DD-PBE0 on HSE06 geometries gives a defect pair of fluorine incorporated on the oxygen sublattice and nitrogen incorporated on the oxygen sublattice (F$_{\mathrm{O}}$–N$_{\mathrm{O}}$) in monoclinic gallia (charge +1, spin 1/2, on the O site with 3 Ga at a mean 1.91 Å and the O site with 3 Ga at a mean 1.87 Å, about C1 symmetry, nucleus: Ga with 1 N at 1.93 Å and 4 O at 1.94 to 2.08 Å, 1.93 Å from the atom with the most spin) (remark: the sign means little, as η is near 1) a C$_Q$(⁶⁹Ga) of -38.5 MHz. DFT-r2SCAN gives a Zn atom (bonded to 4 O; 2.57 Å from the defect) at interstitial H (charge -1; as a hydroxyl; nearest metals Zn at 2.4 Å, Zn at 2.4 Å, Zn at 2.6 Å, Zn at 2.7 Å and In at 2.7 Å) in In-Ga-Zn oxide (amorphous, 1:3:6 metal atomic ratio) (remark: such values missed their lab check; a learned potential made the glass; it may ionize in a larger cell; metals trap two of the electrons, and in HSE06 such forms are almost never as stable as charge +1) a ⁶⁷Zn NQCC (C_Q) of 25.2 MHz and an EFG asymmetry parameter η of 0.01. r²SCAN-D4//ωB97X-D3(BJ) predicts that the gas-phase dissociative ionization e⁻ + Sn(dmamp) → Sn + dmamp⁺ (rearranged) + 2 e⁻ (dmamp: 1-dimethylamino-2-methyl-2-propoxo) (remark: not checked against measurements; an atom's spin-orbit lowering may be too small) has a thermodynamic energy threshold E$_{thr}$ at 0 K of 8.53 eV. DFT-r2SCAN predicts that a defect pair of carbon incorporated on the oxygen sublattice and carbon incorporated on the oxygen sublattice (C$_{\mathrm{O}}$–C$_{\mathrm{O}}$) in monoclinic hafnium dioxide [P2$_1$/c] (q = -2, at one 4-coordinate O site and one 3-coordinate O site, point group C1) has a carbon–carbon bond distance in the defect centre of 1.554 Å and a net spin magnetic moment of 0 Bohr magnetons. PBE0-D3(BJ) predicts that gaseous [HfBr4]2 has a d$_{min}$(Hf-Br), central atom to ligand of 2.443 Å, a longest hafnium-bromine distance from centre to ligand of 2.794 Å, an IAO partial charge of the central Hf atom of 1.01 e, a QTAIM charge on the central Hf of 2.29 e and a M···M distance (M = central atom) of 4.125 Å. DLPNO-CCSD(T)/CBS//B3LYP-D4 plus ωB97M-V/SMD solvation with no outer waters gives the aqueous half-reaction [Pt(OH)6]²⁻ + 2 H⁺ + 2 e⁻ ⇌ [Pt(OH)4]²⁻ + 2 H2O (remark: the same calculation in ωB97M-V/SMD missed its lab check; the method's mean absolute error on like measurements is 0.29 V) an E° vs SHE of 0.82 V. B2GP-PLYP-D3(BJ)//ωB97X-D3(BJ) gives the gas-phase dissociation InHEt → InEt + H (remark: not checked against measurements) a bond dissociation energy (BDE) at 0 K of 1.30 eV. DFT-PBEsol predicts that monoclinic HfO$_2$ of space group P21/c doped with Al (6.25% of cation sites) and Si (3.12% of cation sites), compensated by vacancies on 1.56% of O sites (0 GPa, Hf$_{29}$Al$_2$SiO$_{63}$ quasirandom supercell, single configuration) (remark: not checked against measurements) has a total energy relative to the ferroelectric orthorhombic phase (Pca21) of -45.7 meV per formula unit. r²SCAN+rVV10 gives a gain peak (mostly the symmetric Si-H stretch of SiH3 bonded to Ge) in the infrared difference spectrum (after less before, reacting groups only, field normal to the surface, 20 cm-1 line width) of the step Si2H6(g) → SiH3* + SiH3* (at neighbouring atoms of two dimers in one row (bare Si and bare Ge)) on otherwise H-covered Si(001)-2×1 (2.4 nm² cell) (remark: the product may have lower forms) a harm. freq. of 2202 cm⁻¹. r²SCAN-D4//ωB97X-D3(BJ) gives the gas-phase ion-pair formation e⁻ + Ir(hfac)(cod) → Ir(cod)⁺ + hfac⁻ + e⁻ (cod: 1,5-cyclooctadiene, hfac: hexafluoroacetylacetonato) (remark: not checked against measurements) a thermodynamic energy threshold E$_{thr}$ at 0 K of 7.28 eV. DFT-PBEsol gives H on P's site in zinc-blende BP [F-43m] (neutral, H relaxed off the site) (remark: from a small supercell, whose images affect the defect strongly) an interatomic distance between H and the closest of the boron atoms neighboring it or its unrelaxed position of 1.19 Å, a H–B bond-stretching force constant (closest B atom among the neighbours of H and of its original site) of 20.9 eV/Å², a distance r(H–B) for the 2nd to 4th nearest of the B atoms adjacent to H or to its site before relaxation of 2.54 Å, a longitudinal spring constant between hydrogen and its 2nd through 4th nearest boron atoms among the neighbors of its relaxed and initial positions of 0.4 eV/Å², a hydrogen–phosphorus separation (3 closest P atoms neighbouring H or its initial position) of 2.55 Å and a spring constant for stretching between hydrogen and each of the 3 closest phosphorus atoms adjacent to it or to its initial position of 1.2 eV/Å². DFT-r2SCAN gives diffusion of the Ni vacancy along the coincidence interface of NiAl(110) with Ta-terminated WC-type TaN(0001) (13:20 surface unit cells, twist angle 16.1°, in-plane strain in TaN of 1.5% and -0.6%) (remark: this method missed its lab check; an idealized interface; may depend on the cell's width) an E$_{segr}$ vs the same defect in bulk NiAl (<0 = bound) of -0.49 eV. ωB97M-V//ωB97X-D3(BJ) gives the gas-phase dissociation Ti(NEtMe)⁺ (rearranged) → Ti⁺ + NEtMe (remark: not checked against measurements; unsure, as CCSD(T) disagrees) a D(0 K) of 3.70 eV. transition-state theory on r²SCAN+rVV10 gives MoO2Cl2 adsorbed on Ru(0001) surface covered by a quarter monolayer of oxygen on hcp sites in a (2×2) pattern (1.01 nm² supercell, gas pressure 10 Pa) (remark: not checked against measurements) a log10 of the equilibrium site occupancy (fraction of sites) by the intact molecule at 250 °C, neglecting reactions of 0.0. a mean-field microkinetic model on RPBE//rev-vdW-DF2 (worse than guessing on published processes) gives CoSi growth by thermal ALD from cobalt acetylacetonate, Co(acac)3, followed by SiHCl$_3$ and finally H$_2$ on a CoSi(100) surface terminated by both Co and Si (doses: 10 Pa for 2 s then 100 Pa for 10 s then 100 Pa for 10 s, with 5 s purges, acac: acetylacetonate) (remark: this model missed its lab check; the model has no sink for the precursor's carbon, so any that stays limits growth; some by-products' volatility is assumed; no growth of CoSi; that may be false, as this functional puts deposition too far uphill) a net number of Co atoms deposited per unit area per cycle at 100 °C of 0.00 atoms/nm², a net number of Si atoms deposited per unit area per cycle at 100 °C of 0.00 atoms/nm², a net number of Co atoms deposited per unit area per cycle at 200 °C of 0.00 atoms/nm², a net number of Si atoms deposited per unit area per cycle at 200 °C of 0.00 atoms/nm², a net number of Co atoms deposited per unit area per cycle at 300 °C of -0.064 atoms/nm² and a net number of Si atoms deposited per unit area per cycle at 300 °C of -0.064 atoms/nm². rev-vdW-DF2//r²SCAN+rVV10 predicts that iPrOH adsorbed on amorphous SiO2 with 4.1 Si-CH3 per nm² (molecular adsorption, coverage 0.69 nm⁻²) (remark: not checked against measurements; one small patch, and a learned potential made the glass) has an adsorption energy E$_{ads}$ (negative = exothermic) of -0.50 eV. ωB97M-V//ωB97X-D3(BJ) predicts that the gas-phase dissociation Mo(EtCp)2H⁺ → Mo(EtCp)H + EtCp⁺ (remark: not checked against measurements; a ground state's spin is unsure) has a D(0 K) of 7.10 eV. PBE0-D3(BJ)/SMD//B3LYP-D4 with 12 explicit outer waters predicts that the aqueous-phase ligand exchange between [As(OH)$_3$] and C$_3$H$_4$O$_4$ yielding [As(C$_3$H$_3$O$_4$)(OH)$_2$] + H$_2$O (ligand, in any protonation state: malonate) (remark: not checked against measurements, and ωB97M-V/SMD's mean absolute error on binding constants is 1.8 log units; a structure keeps a stray imaginary mode) has a log_10 K (25 °C) of -3.1. DFT-PBEsol gives a SrTiO$_3$–CaZrO$_3$ perovskite superlattice with (111) orientation (2 and 2 cation planes in turn, stress-free, space group R3, pseudocubic axes a ≤ b ≤ c, single domain at 0 K and fixed strain) (remark: the same calculation in r2SCAN+rVV10 missed its lab check; the cell is polar, so this may be a frozen ferroelectric's response; omits the quantum motion that keeps real SrTiO3 non-polar) a static relative permittivity ε$_r$ (lowest principal value) of 37.6, a principal static dielectric constant ε$_2$ (ε$_1$ ≤ ε$_2$ ≤ ε$_3$) of 40.4 and a maximum principal static relative permittivity of 40.5. DD-PBE0 on HSE06 geometries gives arsenic incorporated on the oxygen sublattice (As$_{\mathrm{O}}$) in baddeleyite (zirconium oxide) (charge 0, spin 1/2, on the O site with 3 Zr at a mean 2.09 Å, about C1 symmetry, nucleus: Zr with 6 O at 2.07 to 2.29 Å and 1 As at 2.53 Å, 2.53 Å from the atom with the most spin) (remark: this charge is never the stable one; the isotropic part is numerically unsure by about 3 MHz; the isotropic part lacks core polarization) a ⁹¹Zr isotropic hyperfine coupling constant of -49.6 MHz. HSE06 on r²SCAN geometries gives an O atom (neighbours Ga at 1.86 Å (which has 4 O), Ga at 1.96 Å (5 O), Zn at 2.09 Å (4 O), In at 2.61 Å (5 O); 3.42 Å from the defect) at an O vacancy holding two H (charge +1; as H2; the missing O was bonded to 2 In and 1 Ga; nearest metals In at 2.1 Å, Ga at 2.3 Å, In at 3.0 Å, Ga at 3.7 Å and Ga at 3.8 Å) in amorphous InGaZnO4 (remark: not checked against measurements; a learned potential made the glass; it may ionize in a larger cell; this form is never the stable one in HSE06) a ¹⁷O Fermi contact term of -74.6 MHz, a smallest-magnitude principal value of the ¹⁷O hyperfine tensor of -68.4 MHz, a principal ¹⁷O hyperfine coupling constant of intermediate magnitude of -68.5 MHz and a principal ¹⁷O HFCC (largest in magnitude) of -86.7 MHz. r²SCAN+rVV10//rev-vdW-DF2 predicts that the reaction C2H5* → CH3CH* + H* on Si-terminated NbSi2(10-12) (remark: not checked against measurements) has a ΔE$_r$ (each adsorbed species calculated separately) of 0.12 eV. RPBE gives the Cu(111)–Ir(111) junction of two fcc metals (lowest-energy of 3 small configurations, bottom to top, 13:12 surface-cell matching, strain up to 1.7%, close-packed rows rotated 16° between crystals, ~25% of atoms randomly swapped between the two interface planes) (remark: the same calculation in r2SCAN missed its lab check; the mixing is imposed, and needn't be stable) a W$_{adh}$ for Cu (bottom)/Ir (top), incl. unmixing energy of 2.40 J m⁻². DFT-r2SCAN predicts that Mg-substituted wurtzite ZnO (66.7% cation-site substitution) ((0001) layer biaxially strained by -2%, one Mg$_{32}$Zn$_{16}$O$_{48}$ quasirandom cell, no configurational averaging) (remark: not checked against measurements) has a squared thickness-mode coupling factor k_t² of 10.5 %.